First-principles data

r²SCAN+rVV10 gives Sc2GeAt2 [R-3m] a bulk over shear modulus of 1.73, a longitudinal sound speed of 2.93 km/s, a transverse sound speed of 1.67 km/s, a mean sound speed of 1.86 km/s, a Debye temperature of 179 K and a minimum lattice thermal conductivity of 0.36 W/(m K).

GW (G0W0@r²SCAN) gives SrAg2S2 [P-3m1] a calculated least direct gap of 1.94 eV, a quasiparticle weight at valence top of 0.76, a quasiparticle weight at conduction bottom of 0.80, a calculated band gap with spin-orbit coupling of 1.93 eV and a calculated least direct gap with spin-orbit coupling of 1.93 eV.

r2SCAN meta-GGA predicts that VPd5Zn [P4/mmm] has a formation energy of -0.28 eV per atom.

r2SCAN meta-GGA predicts that Y2Ru5SiB2 [P4/mbm] has an electrons per atom (filled shells, Y 4d) of 2.1, a band centre from the Fermi level (filled shells, Y 4d) of -2.61 eV, an electrons per atom (filled shells, Ru 4d) of 7.3, a band centre from the Fermi level (filled shells, Ru 4d) of -2.23 eV, an electrons per atom (filled shells, Si 3p) of 2.7 and a band centre from the Fermi level (filled shells, Si 3p) of -3.62 eV.

r2SCAN meta-GGA gives LaYNiPd [Amm2] a plasma frequency of 4.13 eV, a rms Fermi velocity of 4.76 ×10⁵ m/s, a resistivity times mean free path of 14.2 ×10⁻¹⁶ Ω m², a lowest plasma frequency of 3.25 eV, a highest plasma frequency of 4.69 eV and a resistivity times mean free path along best axis of 11.3 ×10⁻¹⁶ Ω m².

r2SCAN meta-GGA predicts that Ca2BN2H [Pnma] has an elastic constant (C44) of 10.2 GPa, an elastic constant (C55) of 37.3 GPa and an elastic constant (C66) of 33.4 GPa.

r2SCAN meta-GGA gives EuCdPb [P63mc] a bulk modulus of 41 GPa.

r²SCAN+rVV10 predicts that K4AuI3 [Cmmm] has a mean Bader charge (K) of 0.82 e, a mean Bader charge (Au) of -0.82 e and a mean Bader charge (I) of -0.82 e.

r2SCAN meta-GGA gives Y6NiSn2 [P-62m] a site moments (Ni) of 0.15 μB and a site moments (Sn) of -0.06 μB.

r2SCAN meta-GGA predicts that Fe3Pd13 [Amm2] has a magnetisation of 0.72 T and a spin polarisation at Fermi level of -61 %.

r2SCAN meta-GGA gives Rb4CdPu3O12 [Im-3m] a nearest neighbours (Pu–O) of 1.93 Å, a nearest neighbours (Cd–O) of 2.35 Å and a nearest neighbours (Rb–O) of 3.03 Å.

r²SCAN+rVV10 gives C22H30NiS4 [P-1] a calculated band gap of 1.50 eV.